[r2SCAN+rVV10] C3H3O3F4 (C2/c): occupation n_2p per F atom = 5.3, band center ε_2p − E_VBM of occupied F states = -4.74 eV
[r2SCAN+rVV10] K2NpI6 (R-3): occupation n_3p per K atom = 6.0, band center ε_3p − E_VBM of occupied K states = -12.84 eV, occupation n_6d per Np atom = 2.3, occupation n_5f per Np atom = 4.0, band center ε_5f − E_VBM of occupied Np states = -0.56 eV, occupation n_5p per I atom = 5.3
[r²SCAN] MgHf4SnC2 (P-6m2): occupation n_5d per Hf atom = 3.0, occupied Hf 5d band center relative to the Fermi level = -2.72 eV, occupation n_5s per Sn atom = 1.4, occupied Sn 5s band center relative to the Fermi level = -7.83 eV, occupation n_5p per Sn atom = 2.8, occupied Sn 5p band center relative to the Fermi level = -3.38 eV
[r2SCAN+rVV10] C10H10O7 (P-1): occupation n_2p per C atom = 2.6, band center ε_2p − E_VBM of occupied C states = -4.48 eV, occupation n_1s per H atom = 0.6, band center ε_1s − E_VBM of occupied H states = -5.79 eV, occupation n_2p per O atom = 4.7, band center ε_2p − E_VBM of occupied O states = -3.31 eV
[r²SCAN] CoPdRhS4 (Imma): occupation n_3p per S atom = 4.4, occupied S 3p band center relative to the Fermi level = -4.28 eV
[r²SCAN] CaPd2Bi2 (P21/m): occupation n_4d per Pd atom = 9.4, occupied Pd 4d band center relative to the Fermi level = -3.10 eV, occupation n_6s per Bi atom = 1.8, occupied Bi 6s band center relative to the Fermi level = -11.18 eV, occupation n_6p per Bi atom = 3.5, occupied Bi 6p band center relative to the Fermi level = -3.04 eV
[r²SCAN] SrRhAg (Imma): occupation n_4d per Rh atom = 8.8, occupied Rh 4d band center relative to the Fermi level = -1.67 eV, occupation n_4d per Ag atom = 9.8, occupied Ag 4d band center relative to the Fermi level = -5.13 eV
[r2SCAN+rVV10] Au3SnSb3 (P-1): occupation n_5d per Au atom = 9.6, occupied Au 5d band center relative to the Fermi level = -5.10 eV, occupation n_5s per Sn atom = 1.7, occupied Sn 5s band center relative to the Fermi level = -6.95 eV, occupation n_5p per Sn atom = 2.4, occupied Sn 5p band center relative to the Fermi level = -3.77 eV
[r2SCAN+rVV10] Rb3TaTeSe3 (R3m): occupation n_4p per Rb atom = 6.0, band center ε_4p − E_VBM of occupied Rb states = -10.44 eV, occupation n_5d per Ta atom = 3.7, occupation n_5s per Te atom = 1.8, band center ε_5s − E_VBM of occupied Te states = -9.48 eV, occupation n_5p per Te atom = 4.9
[r²SCAN] Ba2Pd12As7 (P-3): occupation n_4p per As atom = 3.7, occupied As 4p band center relative to the Fermi level = -4.03 eV
[r2SCAN+rVV10] Ba6As2ON (P21/c): occupation n_5p per Ba atom = 5.9, occupied Ba 5p band center relative to the Fermi level = -14.58 eV, occupation n_4s per As atom = 1.8, occupied As 4s band center relative to the Fermi level = -10.60 eV, occupation n_4p per As atom = 4.7, occupied As 4p band center relative to the Fermi level = -2.68 eV
[r2SCAN+rVV10] C6H3Ag2ClO4S (P21/c): occupation n_4d per Ag atom = 9.9, band center ε_4d − E_VBM of occupied Ag states = -2.29 eV, occupation n_1s per H atom = 0.7, band center ε_1s − E_VBM of occupied H states = -6.41 eV, occupation n_2p per C atom = 2.6, band center ε_2p − E_VBM of occupied C states = -5.37 eV
[r²SCAN] Mn6RuRh (P4/mmm): occupation n_3d per Mn atom = 5.5, occupied Mn 3d band center relative to the Fermi level = -3.32 eV, occupation n_4d per Ru atom = 7.7, occupied Ru 4d band center relative to the Fermi level = -2.38 eV, occupation n_4d per Rh atom = 8.5, occupied Rh 4d band center relative to the Fermi level = -2.86 eV
[r²SCAN] Sc2PtAuGa4 (Amm2): occupation n_4s per Ga atom = 1.1, occupied Ga 4s band center relative to the Fermi level = -7.28 eV, occupation n_4p per Ga atom = 2.4, occupied Ga 4p band center relative to the Fermi level = -3.72 eV
[r2SCAN+rVV10] Rb3AuClF (P21/m): occupation n_4p per Rb atom = 6.0, band center ε_4p − E_VBM of occupied Rb states = -9.69 eV, occupation n_5d per Au atom = 10, band center ε_5d − E_VBM of occupied Au states = -1.11 eV, occupation n_3p per Cl atom = 5.8, band center ε_3p − E_VBM of occupied Cl states = -1.92 eV
[r²SCAN] HfNi6Ga6 (Immm): occupation n_4p per Ga atom = 2.3, occupied Ga 4p band center relative to the Fermi level = -4.10 eV
[r²SCAN] CaZn3O4 (Cm): occupation n_3d per Zn atom = 9.9, band center ε_3d − E_VBM of occupied Zn states = -4.37 eV, occupation n_2p per O atom = 5.4, band center ε_2p − E_VBM of occupied O states = -2.17 eV
[r²SCAN] Bi(TeO3)F (Pca21): occupation n_6s per Bi atom = 1.9, band center ε_6s − E_VBM of occupied Bi states = -7.93 eV, occupation n_6p per Bi atom = 1.2, band center ε_6p − E_VBM of occupied Bi states = -4.05 eV, occupation n_5s per Te atom = 1.4, band center ε_5s − E_VBM of occupied Te states = -7.86 eV
[r²SCAN] InGa8Al2 (C2/m): occupation n_5s per In atom = 1.0, occupied In 5s band center relative to the Fermi level = -5.43 eV, occupation n_5p per In atom = 1.9, occupied In 5p band center relative to the Fermi level = -3.54 eV, occupation n_4s per Ga atom = 1.1, occupied Ga 4s band center relative to the Fermi level = -5.88 eV
[r2SCAN+rVV10] Rb2VS3 (Cmcm): occupation n_4p per Rb atom = 6.0, band center ε_4p − E_VBM of occupied Rb states = -11.11 eV, occupation n_3d per V atom = 3.7, band center ε_3d − E_VBM of occupied V states = -2.27 eV, occupation n_3p per S atom = 4.9, band center ε_3p − E_VBM of occupied S states = -2.51 eV
[r²SCAN] CaAg6Al4 (P-6m2): occupation n_4d per Ag atom = 9.8, occupied Ag 4d band center relative to the Fermi level = -5.57 eV, occupation n_3p per Al atom = 2.6, occupied Al 3p band center relative to the Fermi level = -3.20 eV
[r²SCAN] AlSbO4 (I41md): occupation n_2p per O atom = 5.1, band center ε_2p − E_VBM of occupied O states = -3.20 eV
[r²SCAN] RbReO3S (P21/c): occupation n_4p per Rb atom = 6.0, band center ε_4p − E_VBM of occupied Rb states = -8.87 eV, occupation n_5d per Re atom = 4.3, band center ε_5d − E_VBM of occupied Re states = -4.66 eV, occupation n_2p per O atom = 4.7, band center ε_2p − E_VBM of occupied O states = -2.99 eV
[r²SCAN] LaRuGa (Pnma): occupation n_4s per Ga atom = 1.1, occupied Ga 4s band center relative to the Fermi level = -6.55 eV, occupation n_4p per Ga atom = 1.9, occupied Ga 4p band center relative to the Fermi level = -2.40 eV